formula, space group, case, functional, result
rhombohedral HfTaCN, "R3m, rhombohedral", -, DFT-r2SCAN, imaginary part of the interband dielectric function at 3 eV 3.6; imaginary part of the interband dielectric function at 5 eV 7.3
orthorhombic Hf4ZnGa3, "Pmm2, orthorhombic", -, DFT-r2SCAN, Fermi-level density of states 0.53 per eV per atom
monoclinic LaAgGeTe3, "P2_1/m, monoclinic", -, r²SCAN+rVV10, bandgap pressure coefficient αP -125 meV/GPa; calculated hydrostatic deformation potential of the gap (dE_g/dlnV) 4.66 eV; hydrostatic bulk modulus 37.2 GPa
Sc2Pd5Zn, Pbam, -, DFT-r2SCAN, R(450 nm) 61 %; R(550 nm) 60 %; R(633 nm) 57 %; R(650 nm) 56 %
tetragonal ordered Mg2.5Zn0.5Ga2, "P4/mmm, tetragonal", -, DFT-r2SCAN, position of the reflectivity dip 510 nm; dip reflectance 57 %
AgAs2O6, C2/m, -, DFT-r2SCAN, electron m* at 18° relative to [10−1] 0.97 m₀; electron mass parallel to the b-axis 1.3 m₀; electron m* at 19° relative to [101] 2.5 m₀
Hf2AuAl, P4/mmm, -, DFT-r2SCAN, volume per atom 18.8 Å³/atom
CsK2PuBr6, P21/c, -, r²SCAN+U, μ_0M_s 0.14 T
rhombohedral AgPb2IrO6, "R3, rhombohedral", -, DFT-r2SCAN, average Bader volume per Ag atom 17.5 Å³; average Bader volume per Pb atom 18.6 Å³; average Bader volume per Ir atom 11.2 Å³; average Bader volume per O atom 12.6 Å³
hexagonal TiCuGa, "P-6m2, hexagonal", -, DFT-r2SCAN, "resistivity × MFP, worst axis 21.2 ×10⁻¹⁶ Ω m²"
monoclinic MgPd8P2, "C2/m, monoclinic", -, DFT-r2SCAN, colour parameter L* 78; a* (CIELAB colour) 1; CIE 1976 b* coordinate 2; chroma C* 2
orthorhombic RbMgGaF6, "Imma, orthorhombic", -, DFT-r2SCAN, number of 2p electrons per fluorine atom in filled states 5.7; occupied F 2p band centre relative to the VBM -1.65 eV
tetragonal CaPt2As2, "P4/nmm, tetragonal", -, DFT-r2SCAN, avg. Bader charge (Ca) 1.47 e; avg. Bader charge (Pt) -0.73 e; avg. Bader charge (As) -0.01 e
hexagonal Sc3RuAl3Ge2, "P-62m, hexagonal", recoil-free γ-ray resonance absorption by ruthenium-99, DFT-r2SCAN, Ru isomer shift relative to Ru metal -0.16 mm/s; Mössbauer quadrupole coupling of ruthenium 0.09 mm/s; main component Vzz of the EFG tensor at Ru 1.22 ×10²¹ V/m²; EFG asymmetry parameter η at the Ru site 0.00
orthorhombic Ca3MgPd2, "Immm, orthorhombic", -, DFT-r2SCAN, formation energy -0.48 eV/atom
SrMg8Al4, I4/mmm, -, DFT-r2SCAN, bare conduction-electron plasma energy Ep 5.05 eV; minimum unscreened plasma energy over polarizations 4.31 eV; lowest-energy plasmon 11.84 eV; localized surface plasmon resonance quality factor −ε1/ε2 at 633 nm 1.1; solar absorptance of an opaque sample 21 %; luminous transmittance of a 10 nm thick film 17 %
orthorhombic TlCrCl3, "Pnma, orthorhombic", -, r²SCAN+U+rVV10, average spin moment ms per Cr site including the moments it induces 4 μ_B
orthorhombic BaZnBi3, "Pmn2_1, orthorhombic", -, r²SCAN+rVV10, imaginary part of the interband dielectric function at 0.5 eV 55; imaginary part of the interband dielectric function at 0.75 eV 47; imaginary part of the interband dielectric function at 1 eV 38; imaginary part of the interband dielectric function at 1.25 eV 28; imaginary part of the interband dielectric function at 1.5 eV 26; imaginary part of the interband dielectric function at 2 eV 17
orthorhombic Ba2ZnAs2, "Cmc2_1, orthorhombic", -, r²SCAN+rVV10, average Bader volume per Ba atom 29.5 Å³; average Bader volume per Zn atom 19.2 Å³; average Bader volume per As atom 39.7 Å³
orthorhombic Ca2Rh3Ir2B4, "Fmmm, orthorhombic", -, DFT-r2SCAN, real relative permittivity (n² − k²) at 633 nm 2.9; imaginary dielectric function ε2(633 nm) 19
NbPd6Sb, P4/mmm, -, DFT-r2SCAN, shear modulus 58.4 GPa; elastic modulus (E) 158 GPa; Poisson's ratio 0.35; crystallographic density Dx 11.2 g/cm³; hydrostatic bulk modulus 176 GPa; A^U 0.31
rhombohedral LaGa3(BO3)4, "R32, rhombohedral", -, DFT-r2SCAN, average Bader volume per La atom 17.4 Å³; average Bader volume per Ga atom 6.9 Å³; average Bader volume per B atom 1.5 Å³; average Bader volume per O atom 12.8 Å³
triclinic C14H14CoN2O8, "P-1, triclinic", -, r²SCAN+rVV10 shifted to the HSE06 gap, principal refractive index at 589 nm (25° from b) 1.56; principal refractive index at 589 nm (33° from a) 1.86; index of refraction at 589 nm for light polarized 22° from the c-axis 2.43
tetragonal LiNi2P2, "I4/mmm, tetragonal", -, DFT-r2SCAN, bare conduction-electron plasma energy Ep 4.51 eV; lowest-energy plasmon 20.47 eV; localized surface plasmon resonance quality factor −ε1/ε2 at 633 nm 0.60; solar absorptance of an opaque sample 45 %; luminous transmittance of a 10 nm thick film 47 %; bandwidth of hyperbolic dispersion 0.00 eV